Simulation summary

formula; symmetry; case; theory; remark; result
trigonal ordered WS₀.₇₅Se₁.₂₅; P3m1; under biaxial strain of -2% in the (0001) plane; PET-OMat-S+D3(BJ) (machine-learned potential); -; "E_strained − E_unstrained 11.86 meV per atom; half-trace of the in-plane stress tensor (compression negative) -5.138 GPa"
trigonal WSSe; P3̄m1; under biaxial strain of -2% in the (0001) plane; PET-MAD-S 1.6+D3(BJ) (machine-learned potential); -; "E_strained − E_unstrained 13.29 meV per atom; half-trace of the in-plane stress tensor (compression negative) -5.607 GPa"
HfNbN2; C2/m; +1.2% uniaxial strain along [100]; PET-OMat-S (machine-learned potential); -; "E_strained − E_unstrained 1.817 meV per atom; uniaxial stress (tension positive) 4.346 GPa"
orthorhombic ordered Sn₀.₂₅Si₀.₇₅; Fmm2; biaxially strained by +1.5% in the (010) plane, cell otherwise fixed; PBEsol; -; "E_strained − E_unstrained 5.458 meV per atom; half-trace of the in-plane stress tensor (compression negative) 2.390 GPa"
monoclinic ordered Sn₀.₃Ge₀.₄Si₀.₃; Cm; biaxially strained by +3% in the (112̄0) plane, cell otherwise fixed; vdW-DF-C09; -; "E_strained − E_unstrained 20.14 meV per atom; half-trace of the in-plane stress tensor (compression negative) 3.690 GPa"
trigonal ZrMoCN; P3m1; +3% strain along [0001], no Poisson relaxation; r2SCAN; doubtful; E_strained − E_unstrained 14.85 meV per atom
trigonal ordered Ga₀.₇₅Al₀.₂₅As; P3m1; -1.5% [0001] uniaxial strain; PBEsol; -; "E_strained − E_unstrained 2.296 meV per atom; uniaxial stress (tension positive) -2.120 GPa"
hexagonal WO3; P6/mmm; -3% biaxial strain in the (10-10) plane, other dimensions held; SevenNet-0 (machine-learned potential); -; "E_strained − E_unstrained 43.88 meV per atom; half-trace of the in-plane stress tensor (compression negative) -16.08 GPa"
cubic ordered BaZr₀.₅Ti₀.₅O₃; Fm3̄m; +1% [110] uniaxial strain; rigid-ion Morse (force field); -; "E_strained − E_unstrained 0.992 meV per atom; uniaxial stress (tension positive) 2.303 GPa"
δ-Pd₂Al₃; -; biaxially strained by +3% in the (112̄0) plane, cell otherwise fixed; MEAM (force field); -; "E_strained − E_unstrained 21.11 meV per atom; half-trace of the in-plane stress tensor (compression negative) 7.005 GPa"
chalcopyrite cadmium silicon arsenide; -; under biaxial strain of +3% in the (001) plane; PET-OMat-S+D3(BJ) (machine-learned potential); -; "E_strained − E_unstrained 9.411 meV per atom; half-trace of the in-plane stress tensor (compression negative) 2.007 GPa"
matlockite (PbFCl); P4/nmm; -3% biaxial strain in the (001) plane; SevenNet-l3i5 (machine-learned potential); -; "E_strained − E_unstrained 7.083 meV per atom; half-trace of the in-plane stress tensor (compression negative) -1.814 GPa"
cubic BTO; Pm3̄m; biaxially strained by +2.4% in the (111) plane, cell otherwise fixed; rSCAN; -; "E_strained − E_unstrained 19.25 meV per atom; half-trace of the in-plane stress tensor (compression negative) 9.733 GPa"
orthorhombic ordered Si₀.₁₂₅Ge₀.₈₇₅; Pmm2; sheared by +2.25% between the [100] and [010] axes; r2SCAN; -; "E_strained − E_unstrained 1.431 meV per atom; shear component of the stress tensor 0.961 GPa"
SrHfBi2Sb4; P4/mmm; +3% biaxial strain in the (001) plane; r2SCAN; doubtful: it includes the strain energy of another functional's geometry; E_strained − E_unstrained -3.206 meV per atom
HfZrTi2Se8; C222; -0.75% biaxial strain in the (010) plane; GFN1-xTB (tight binding); -; "E_strained − E_unstrained 1.368 meV per atom; half-trace of the in-plane stress tensor (compression negative) -1.213 GPa"
trigonal ordered W₀.₅Mo₀.₅N; P3̄m1; under biaxial strain of +1.6% in the (0001) plane; PET-OMat-S (machine-learned potential); -; "E_strained − E_unstrained 10.36 meV per atom; half-trace of the in-plane stress tensor (compression negative) 9.869 GPa"
orthorhombic ordered Sn₀.₅Si₀.₅O₂; Cmmm; under biaxial strain of -1.5% in the (001) plane; SevenNet-0+D3(BJ) (machine-learned potential); -; "E_strained − E_unstrained 5.816 meV per atom; half-trace of the in-plane stress tensor (compression negative) -6.245 GPa"
PbGePBr; Pmn21; +2% biaxial strain in the (010) plane; LDA; -; "E_strained − E_unstrained 5.055 meV per atom; half-trace of the in-plane stress tensor (compression negative) 1.643 GPa"
rhombohedral Zn₃GeO₄; R3m; biaxially strained by +1.5% in the (0001) plane, cell otherwise fixed; r2SCAN+rVV10; -; "E_strained − E_unstrained 5.236 meV per atom; half-trace of the in-plane stress tensor (compression negative) 4.630 GPa"
tetragonal ordered Cd₀.₅Hg₀.₅I₂; P4̄m2; under biaxial strain of -2.25% in the (001) plane; MACE-MPA-0+D3(BJ) (machine-learned potential); -; "E_strained − E_unstrained 2.386 meV per atom; half-trace of the in-plane stress tensor (compression negative) -0.445 GPa"
monoclinic SnSSe; Cm; under biaxial strain of -2.4% in the (100) plane; PET-OMAD-S+D3(BJ) (machine-learned potential); -; "E_strained − E_unstrained 7.209 meV per atom; half-trace of the in-plane stress tensor (compression negative) -2.284 GPa"
hexagonal ordered CdS₀.₅Se₀.₅; P6̄m2; biaxially strained by +2.4% in the (0001) plane, cell otherwise fixed; SevenNet-0 (machine-learned potential); -; "E_strained − E_unstrained 10.23 meV per atom; half-trace of the in-plane stress tensor (compression negative) 2.857 GPa"
beta-Sn3N4; P63/m; -1% biaxial strain in the (0001) plane; revPBE+D3(BJ); -; "E_strained − E_unstrained 2.021 meV per atom; half-trace of the in-plane stress tensor (compression negative) -1.998 GPa"
WMoSe2Te2; P-6m2; +1% biaxial strain in the (0001) plane; rev-vdW-DF2; -; "E_strained − E_unstrained 2.488 meV per atom; half-trace of the in-plane stress tensor (compression negative) 1.796 GPa"
MoS₂ (molybdenum disulphide); -; atomically thin sheet, uniaxial strain εyy = +0.5%, y in-plane and ⊥ shortest lattice vector; REBO (force field); -; "E_strained − E_unstrained 0.317 meV per atom; 2D uniaxial stress σ (positive in tension) 0.702 N/m"
HgZnSTe; P3m1; -0.75% biaxial strain in the (0001) plane; PET-OMat-S (machine-learned potential); -; "E_strained − E_unstrained 0.872 meV per atom; half-trace of the in-plane stress tensor (compression negative) -0.682 GPa"
cubic Si₈Ge₇C; F4̄3m; under biaxial strain of +1% in the (001) plane; PET-MAD-S 1.6 (machine-learned potential); -; "E_strained − E_unstrained 1.836 meV per atom; half-trace of the in-plane stress tensor (compression negative) 1.455 GPa"
monoclinic ordered In₀.₅Ga₁.₅O₃; Cm; under biaxial strain of -0.8% in the (100) plane; GFN1-xTB (tight binding); -; "E_strained − E_unstrained 0.627 meV per atom; half-trace of the in-plane stress tensor (compression negative) -1.003 GPa"
Mo2Se3Te; P3m1; +2.4% biaxial strain in the (0001) plane, other dimensions held; PBE+D3(BJ); -; "E_strained − E_unstrained 14.38 meV per atom; half-trace of the in-plane stress tensor (compression negative) 4.558 GPa"
trigonal Ga₅AlP₆; P3m1; biaxially strained by +1% in the (0001) plane, cell otherwise fixed; PET-OMat-S (machine-learned potential); -; "E_strained − E_unstrained 2.683 meV per atom; half-trace of the in-plane stress tensor (compression negative) 1.970 GPa"
monoclinic ordered Hf₀.₃₇₅Zr₀.₃₇₅Ti₀.₂₅O₂; C2; under biaxial strain of +0.5% in the (010) plane; PBE; -; "E_strained − E_unstrained 0.462 meV per atom; half-trace of the in-plane stress tensor (compression negative) 1.609 GPa"